β-gallia in C2/m, platinum substitutional on gallium, q = +1 defect at the Ga(oct) position | DFT (r2SCAN) | on-site spring constant k_min of platinum in the most compliant direction 39.6 eV/Å² | on-site force constant of Pt along the intermediate principal axis 47.8 eV/Å² | on-site force constant of Pt along the stiffest direction 50.8 eV/Å²